{"formula": "K₄BiSb₃S₄Se₄", "sg": "Cm", "xc": "PBEsol", "energy of mixing from KBiSSe and KSbSSe in the Cm structure [meV/atom]": 0.618}
{"formula": "K₄Bi₃SbS₄Se₄", "sg": "Cm", "xc": "PBEsol", "energy of mixing from KBiSSe and KSbSSe in the Cm structure [meV/atom]": 2.281}